Calculated properties

When a free pair of neutral tin and mercury atoms (lowest-energy spin-unrestricted solution found) is calculated with scalar-relativistic r2SCAN, the net number of unpaired spins (2.6 Å apart) is 2.
When a free pair of neutral rubidium and technetium atoms (lowest-energy spin-unrestricted solution found) is calculated with scalar-relativistic LDA (remark: unlike r2SCAN's), the net number of unpaired spins (0.3 Å apart) is 2, the net number of unpaired spins (1.6 Å apart) is 2, the net number of unpaired spins (1.8 Å apart) is 2 and the net number of unpaired spins (2.2 Å apart) is 2.
We ran scalar-relativistic PBE0 on a free pair of neutral neon and sulfur atoms (lowest-energy spin-unrestricted solution found) (remark: unlike r2SCAN's) and found that its net number of unpaired spins (0.15 Å apart) is 0.00, its net number of unpaired spins (0.2 Å apart) is 0.00, its net number of unpaired spins (0.25 Å apart) is 0.00 and its net number of unpaired spins (1.8 Å apart) is 0.00.
We ran scalar-relativistic r2SCAN on a free pair of neutral cesium and lutetium atoms (lowest-energy spin-unrestricted solution found) and found that its net number of unpaired spins (0.4 Å apart) is 2, its net number of unpaired spins (0.6 Å apart) is 2, its net number of unpaired spins (0.7 Å apart) is 0.00, its net number of unpaired spins (0.8 Å apart) is 0.00, its net number of unpaired spins (0.9 Å apart) is 0.00 and its net number of unpaired spins (1 Å apart) is 0.00.
When a free pair of neutral rhenium and lead atoms (lowest-energy spin-unrestricted solution found) is calculated with scalar-relativistic r2SCAN (remark: spin-contaminated, so the true ground state's may differ), the net number of unpaired spins (0.45 Å apart) is 1, the net number of unpaired spins (1.6 Å apart) is 1, the net number of unpaired spins (2.2 Å apart) is 3 and the net number of unpaired spins (2.4 Å apart) is 3.
We ran scalar-relativistic PBE0 on a free pair of neutral potassium and rubidium atoms (lowest-energy spin-unrestricted solution found) (remark: unlike r2SCAN's) and found that its net number of unpaired spins (1.1 Å apart) is 2.
When a free pair of neutral hafnium and tantalum atoms (lowest-energy spin-unrestricted solution found) is calculated with scalar-relativistic r2SCAN, the net number of unpaired spins (0.9 Å apart) is 1, the net number of unpaired spins (1 Å apart) is 1, the net number of unpaired spins (1.1 Å apart) is 1, the net number of unpaired spins (1.2 Å apart) is 1, the net number of unpaired spins (1.3 Å apart) is 1 and the net number of unpaired spins (1.4 Å apart) is 1.
When an isolated pair of neutral Br and Sr atoms (lowest electronic state found, spin-unrestricted) is calculated with scalar-relativistic Hartree-Fock (remark: unlike r2SCAN's), the net number of unpaired spins (0.35 Å apart) is 3 and the net number of unpaired spins (0.9 Å apart) is 3.
When a free pair of neutral sodium and mercury atoms (lowest-energy spin-unrestricted solution found) is calculated with scalar-relativistic LDA (remark: unlike r2SCAN's), the net number of unpaired spins (0.8 Å apart) is 1 and the net number of unpaired spins (1.1 Å apart) is 1.
We ran scalar-relativistic r2SCAN on a free pair of neutral iron and nickel atoms (lowest-energy spin-unrestricted solution found) and found that its net number of unpaired spins (1.5 Å apart) is 4, its net number of unpaired spins (1.6 Å apart) is 4, its net number of unpaired spins (1.8 Å apart) is 4 and its net number of unpaired spins (2 Å apart) is 4.
When a free pair of neutral rubidium and iridium atoms (lowest-energy spin-unrestricted solution found) is calculated with scalar-relativistic ωB97M-V (remark: unlike r2SCAN's), the net number of unpaired spins (2 Å apart) is 0.00.
When an isolated pair of neutral O and Lu atoms (lowest electronic state found, spin-unrestricted) is calculated with scalar-relativistic r2SCAN, the net number of unpaired spins (0.2 Å apart) is 1, the net number of unpaired spins (0.25 Å apart) is 1, the net number of unpaired spins (0.3 Å apart) is 1, the net number of unpaired spins (0.35 Å apart) is 1, the net number of unpaired spins (0.4 Å apart) is 3 and the net number of unpaired spins (0.45 Å apart) is 3.